Simulation summary

| Compound | Space group | Case | Theory | Remark | Result |
|---|---|---|---|---|---|
| ZrTaC2 | P3m1 | neutral Zr vacancy defect (v_{Zr}) (site 2 of 3), pure-element reservoirs, 36-atom supercell | hybrid DFT (HSE06) | doubtful: it includes the strain energy of another functional's geometry | energy of formation 8.3 eV |
| La4SnPb3O4 | I4mm | - | rev-vdW-DF2 | - | enthalpy of mixing ΔH_mix from the P4/nmm end members LaSnO and LaPbO 1.730 meV atom⁻¹ |
| LaCoO3 | Pnma | - | DFT (r2SCAN) | doubtful: the average over energy may be far from the value at the Fermi level itself, and can even change the other way | D(E) averaged from about 0.4 eV below to about 0.4 eV above EF 0.123 states/eV per atom |
| Ga3PAs2 | Pm | neutral As vacancy (site 4 of 4), 24-atom cell | hybrid DFT (HSE06) | - | calculated largest energy gap near the Fermi level 0.311 eV; calculated energy gap between occupied and unoccupied states 0.000 eV |
| Ca8CuNi3 | Pm | - | DFT (r2SCAN) | - | cell volume per atom 29 Å3/atom |
| Hf3Ru2Ir(101) slab | P4/mmm | 9.2 Å thick film | rev-vdW-DF2 | doubtful: it includes the strain energy of another functional's geometry | surface energy σ 2.7 J/m² |
| Ni4CuAl3(110) slab | P4/mmm | 6.1 Å thick film | DFT-LDA | - | calculated band gap Eg 0.0 eV |
| PdNiP | - | (100)-oriented film, film thickness ~14 Å, plane indexed on the ordered lattice, Co replacing the outermost Ni atoms | DFT (PBEsol) | - | D(E) averaged from about 0.2 eV below to about 0.2 eV above EF 0.552 states/eV per atom |
| Sc2BiS | R-3m | - | hybrid DFT (HSE06) | - | D(E) averaged from about 0.2 eV below to about 0.2 eV above EF 0.409 states/eV per atom; average electron speed at the Fermi level 5.465 10⁵ m/s |
| CaYIrZn | C2 | - | DFT (r2SCAN) | - | cell volume per atom 23 Å3/atom |
| VMo(110) slab | Pm-3m | 6.4 Å thick film | DFT (PBEsol) | - | D(E) averaged from about 0.2 eV below to about 0.2 eV above EF 1.264 states/eV per atom |
| Pd3NiSe8 | C2/m | sheet, 2 layers | r2SCAN+D3(BJ) | - | cleavage energy Ecl 0.7 J/m² |